First-principles data

Within r²SCAN on HSE06 geometries, a Fe dopant on a Hf site in monoclinic hafnium oxide (charge -1, spin 5/2, about C1 symmetry, nucleus: O with 1 Fe at 1.96 Å and 2 Hf at 2.02 to 2.11 Å, 1.96 Å from the atom with the most spin) is found to have a ¹⁷O nuclear quadrupole coupling e²Qq/h of -1.42 MHz and a N↑ − N↓ in the atom's Voronoi cell of 0.160 electrons.

A native O interstitial in α-quartz silica (P3_221) (charge +1, spin 1/2, about C1 symmetry, nucleus: O with 2 Si at 1.58 to 1.64 Å, 3.59 Å from the atom with the most spin) was studied in r²SCAN on HSE06 geometries, where its ¹⁷O nuclear quadrupole coupling e²Qq/h equals -4.97 MHz and its N↑ − N↓ in the atom's Voronoi cell equals 0.030 electrons.